Simulation summary

r2SCAN+rVV10 gives a surface N atom (bonded to 2 Ta, and to C of the adsorbate; 0.7 Å above the adsorbate-free surface's top heavy atom) beside intact adsorbed CO2 on bare cubic TaN(100), distorted (coverage 0.65 per nm²) (remark: the thin slab distorts; the surface is metastable, as it has a lower form; a bond of the surface opens) a smallest bonded N–Ta distance of 2.07 Å, a longest N-Ta bond distance of 2.09 Å and a N–C(ads) bond length of 1.41 Å.